HSE06 hybrid DFT run on near-interfacial V_O defect with one F atom added, a-HfO2 on a-SiO2, 0.8 Å into the amorphous SiO2 from interface 1 (remark: one site in one model) finished: total spin magnetic moment (q = +1) = 0.00 Bohr magnetons, shortest bond length of the F atom, to Si, charge state +1 = 1.619 Å, partial charge of the fluorine atom from intrinsic atomic orbitals, charge state +1 = -0.50 e
HSE06 hybrid DFT run on interstitial H defect in the near-interface region of a SiO2/4H-SiC(11-20) stack, 6.8 Å into the 4H-SiC from interface 1, bonded to 1 C + 1 Si at charge +1, bonded to 4 Si at charge -1 (remark: one site in one model) finished: total spin magnetic moment (q = 0) = 1 Bohr magnetons, partial charge of the hydrogen atom from intrinsic atomic orbitals, charge state 0 = 0.02 e, maximum on-site spin moment from Hirshfeld partitioning, on H, charge state 0 = 0.28 Bohr magnetons
HSE06 hybrid DFT run on Cl-decorated O vacancy near the Al2O3 interface on the As-terminated In0.5Ga0.5As(001) surface, 1.0 Å into the amorphous Al2O3 from interface 1, the upper As-terminated (001) face of In0.5Ga0.5As against Al2O3 (remark: one site in one model; the defect moves or rebonds away from this site) finished: total spin magnetic moment (q = -1) = 0.00 Bohr magnetons, shortest bond length of the Cl atom, to Al, charge state -1 = 2.177 Å, partial charge of the chlorine atom from intrinsic atomic orbitals, charge state -1 = -0.28 e
HSE06 hybrid DFT run on near-interface V_O in a HfO2/SiO2/Si(110) heterostructure, 0.8 Å into the amorphous SiO2 from interface 1, the upper (110) face of Si against SiO2, at a site bonded to 2 Si (remark: one site in one model) finished: total spin magnetic moment (q = +1) = 1 Bohr magnetons, minimum silicon–silicon separation across the vacancy in the +1 charge state = 4.27 Å, maximum on-site spin moment from Hirshfeld partitioning, on Si, charge state +1 = 0.58 Bohr magnetons